[r2SCAN on HSE06 geometries] wurtzite aluminium nitride (P6₃mc, hexagonal), B incorporated on the Al sublattice adjacent to Y incorporated on the Al sublattice, charge -1, spin 1/2, about Cs symmetry, nucleus: N with 1 B at 1.52 Å, 2 Al at 1.86 Å and 1 Y at 2.17 Å, 1.52 Å from the atom with the most spin (remark: the sign means little, as η is near 1): quadrupole coupling eQVzz/h of ¹⁴N = 1.51 MHz